## α-alumina [#167], Zn atom occupying an Al lattice site adjacent to a Ge atom occupying an Al lattice site (Zn(Al)–Ge(Al)), charge -1, spin 1/2, about C3 symmetry, nucleus: Al with 6 O at 1.83 to 1.99 Å, 2.82 Å from the atom with the most spin, mean of 3 alike
HSE06 results
remark: this charge is never the stable one; the isotropic part lacks core polarization
isotropic ²⁷Al hyperfine coupling a: -4.18 MHz
axial ²⁷Al hyperfine coupling b (A∥ = a + 2b): 0.49 MHz